Calculated properties

K substituting for Ca in CaScAuSe3 (P21/m) (1 in 4) was studied in r2SCAN+SOC, where its substitutional energy equals 1.70 eV.

Fe substituting for Ni in Ni2SiO4 (Fd-3m) (1 in 8) was studied in r2SCAN+rVV10 (remark: doubtful: it includes the strain energy of another functional's geometry), where its substitutional energy equals -0.11 eV.

Within PET-MAD-S 1.6 (machine-learned potential), Sr incorporated on the Ca sublattice (Sr_Ca) in CaCuSb (#194) (1 out of 8) is found to have a substitutional energy of -0.09 eV.

S incorporated on the As sublattice (S_As) in Cs3As (#185) (1 out of 6) was studied in HSE06 hybrid DFT (remark: doubtful: it includes the strain energy of another functional's geometry), where its substitutional energy equals -1.22 eV.

Within SG4, Al incorporated on the B sublattice (Al_B) in TaMo2B2 (#127) (1 out of 12) is found to have a substitutional energy of 2.06 eV.

Within BEEF-vdW, W incorporated on the Cr sublattice (W_Cr) in V4CrMn3 (#123) (1 out of 4) (remark: doubtful: it includes the strain energy of another functional's geometry) is found to have a substitutional energy of 0.54 eV.

Within DFT (PBEsol), Zr substituting for Ca in cubic antiperovskite Ca3GeO (Pm-3m) (1 in 21) is found to have a substitutional energy of 1.83 eV.

Within r2SCAN meta-GGA, Co incorporated on the Pt sublattice (Co_Pt) (site 2 of 4) in Zr2Pt9Sn (#123) (1 out of 18) is found to have a substitutional energy of 1.28 eV.

Ag incorporated on the Bi sublattice (Ag_Bi) in trirutile MgBi2O6 (1 out of 8) was studied in mBEEF (remark: doubtful: it includes the strain energy of another functional's geometry), where its substitutional energy equals 5.06 eV.

Within r2SCAN meta-GGA, Sb substituting for P in H6PNO4 (I-42d) (1 in 4) (remark: doubtful) is found to have a substitutional energy of 5.08 eV.

Within r2SCAN-L, In substituting for Ir in RuIrNi2Al4 (R-3m) (1 in 4) (remark: doubtful: it includes the strain energy of another functional's geometry) is found to have a substitutional energy of 3.63 eV.

N substituting for C (next to 3 Mo and 1 Ta) in TaMoSiC3 (P3m1) (1 in 12) was studied in DFT (PBEsol), where its substitutional energy equals -1.83 eV.